DFT results

Formula; Symmetry; Functional; Remark; Heat of formation [eV atom⁻¹]
PdSe; Fm-3m; DFT (PBE); -; -0.20
MoSnSi; P3212; MACE-MPA-0 (machine-learned potential); -; 0.07
Sc2RuAlO6; I4/m; MACE-MPA-0 (machine-learned potential); -; -2.53
ZrCdH3; Cmcm; PW91; doubtful: it includes the strain energy of another functional's geometry; -0.13